We ran r2SCAN on Sc5Ni4Ge4Si2 (Immm) and found that its perceptual lightness L* is 76, its CIELAB a* (+ red, − green) is 1, its b* coordinate in CIELAB colour space is 3 and its CIELAB chroma is 3.
We ran r2SCAN+rVV10 on C6H5F4NO3S (P21/c) and found that its average partial charge on carbon by Bader partitioning is 0.47 e, its average partial charge on hydrogen by Bader partitioning is 0.17 e, its average partial charge on oxygen by Bader partitioning is -1.40 e, its average partial charge on nitrogen by Bader partitioning is -0.69 e, its average partial charge on sulfur by Bader partitioning is 3.50 e and its average partial charge on fluorine by Bader partitioning is -0.58 e.
When dysprosium gold aluminum silicide (Dy2AuAl6Si4) (R-3m) is calculated with r2SCAN, the single-crystal elastic constant C11 is 165 GPa, the single-crystal elastic constant C12 is 62.0 GPa, the single-crystal elastic constant C13 is 53.5 GPa, the single-crystal elastic constant C33 is 156 GPa, the single-crystal elastic constant C44 is 56.2 GPa and the single-crystal elastic constant C14 is 13.8 GPa.
When sodium copper hafnium selenide (NaCuHf2Se5) (Cmcm) is calculated with r2SCAN, the magnitude of the Cu quadrupole coupling constant is 4.53 MHz, the highest zero-field quadrupole resonance frequency of the Cu nuclei is 2.27 MHz, the EFG Vzz (Hf) is 5.30 ×10²¹ V/m², the (Vxx − Vyy)/Vzz at the Hf site is 0.73, the magnitude of the Hf quadrupole coupling constant is 432 MHz and the highest zero-field quadrupole resonance frequency of the Hf nuclei is 87.2 MHz.
We ran r2SCAN on Rh3PdGa4 (Pmmm) and found that its perceptual lightness L* is 73, its CIELAB a* (+ red, − green) is 1, its b* coordinate in CIELAB colour space is 2 and its CIELAB chroma is 2.
When intermetallic SrAu8Al4 (I4/mmm) is calculated with r2SCAN, the Au 5d PDOS per atom integrated over occupied states is 9.7, the DOS-weighted average of E − EF over occupied Au 5d states is -5.04 eV, the Al 3p PDOS per atom integrated over occupied states is 2.6 and the DOS-weighted average of E − EF over occupied Al 3p states is -4.27 eV.
When intermetallic PtAu2Zn8 (C2/m) is calculated with r2SCAN, the Drude plasma energy ħΩ_p is 7.19 eV, the square root of the mean-square Fermi velocity is 10.3 ×10⁵ m/s, the product of electrical resistivity ρ and carrier mean free path λ is 10.4 ×10⁻¹⁶ Ω m², the minimum plasma energy ħω_p is 6.33 eV, the maximum plasma energy ħω_p is 7.98 eV and the ρ × λ (best axis) is 8.85 ×10⁻¹⁶ Ω m².
When Rb2Ca2BiP (P4mm) is calculated with r2SCAN+rVV10, the Ca–P nearest-neighbor distance is 2.92 Å, the Ca–Bi nearest-neighbor distance is 3.17 Å, the Rb–Bi nearest-neighbor distance is 3.57 Å and the Rb–P nearest-neighbor distance is 3.64 Å.
When intermetallic ScMg5Pd2 (Immm) is calculated with r2SCAN, the interband contribution to ε2 at 3 eV is 7.9 and the interband contribution to ε2 at 5 eV is 4.1.
When tantalum niobium aluminum boride (Ta2NbAlB8) (P6/mmm) is calculated with r2SCAN, the Re(ε) at 633 nm is -5.6 and the Im(ε) at 633 nm is 21.
When gadolinium silver bromide (GdAg3Br6) (C2) is calculated with r2SCAN+rVV10, the EFG Vzz (Gd) is 1.70 ×10²¹ V/m², the (Vxx − Vyy)/Vzz at the Gd site is 0.36, the magnitude of the Gd quadrupole coupling constant is 52.2 MHz and the highest zero-field quadrupole resonance frequency of the Gd nuclei is 26.7 MHz.
When intermetallic ScHfAu4 (P4/mmm) is calculated with r2SCAN, the bulk modulus B0 is 153 GPa.